Simulation summary

CdInAsS in R3m, (11-20) surface, 10.6 Å film by r2SCAN meta-GGA → ionization energy 5.55 eV
CoNi$_{4}$ in I4/m by r2SCAN+rVV10 (remark: doubtful: it includes the strain energy of another functional's geometry) → formation energy 0.00 eV/atom
C$_{4}$HfNb$_{2}$V(100) surface in I4/mmm, d$_{slab}$ = 8.9 Å by r2SCAN meta-GGA → mean distance to the nearest neighbour 2.114 Å, distance between the film's outermost nuclei 6.813 Å, shortest distance between two atoms 1.947 Å
Al$_{3}$Sc$_{12}$Ti in P4/mmm, neutral Al vacancy (site 1 of 2), 32 atoms per supercell, pure elements as reference by PET-OMat-S (machine-learned potential) → formation energy 3.02 eV
CoNi$_{2}$Pt$_{2}$Si$_{4}$, slab model of the (11$\bar{2}$0) surface, thickness ≈ 8 Å, Ru substituted for the outermost Co by N12 → work function 4.63 eV
IrLaSn$_{3}$(100) surface in I4mm, d$_{slab}$ = 4.8 Å by optB88-vdW → density of states within about 0.2 eV of the Fermi level 0.856 states/eV per atom
L10 AuCu in P4/mmm, (101) surface, 11.1 Å film by r2SCAN meta-GGA → mean distance to the nearest neighbour 2.667 Å, distance between the film's outermost nuclei 8.998 Å, shortest distance between two atoms 2.647 Å
AsIn$_{5}$P$_{2}$Sb$_{2}$ in F222, substitutional Fe on the In site (next to 4 Sb), on 1 of 15 sublattice sites by HISS → computed widest gap near the Fermi level 0.359 eV, computed gap between filled and empty levels 0.000 eV, net spin moment of the cell 3 μB, largest spin moment on one atom 3.420 μB
NbGe in P213, (001) surface, 7.6 Å film by HSE06 hybrid DFT (remark: doubtful: it includes the strain energy of another functional's geometry) → surface energy 1.90 J/m2
TiNbRu2 in P4/mmm, (110) surface, 10.8 Å film by r2SCAN+D3(BJ)-ATM+SOC (remark: doubtful) → density of states within about 0.2 eV of the Fermi level 0.655 states/eV per atom
CsK$_{2}$O$_{8}$P$_{2}$Sc in P$\bar{3}$m1, neutral P vacancy, 28-atom supercell by r2SCAN meta-GGA (remark: doubtful: the cell's symmetry or starting geometry may have kept it from a lower structure) → mean outward shift of the defect site's first shell of neighbours -0.064 Å, largest shift of a host atom 0.777 Å
NbO$_{8}$TaV$_{2}$(010) surface in Immm, d$_{slab}$ = 9.8 Å by r2SCAN meta-GGA → mean distance to the nearest neighbour 1.907 Å, distance between the film's outermost nuclei 8.906 Å, shortest distance between two atoms 1.792 Å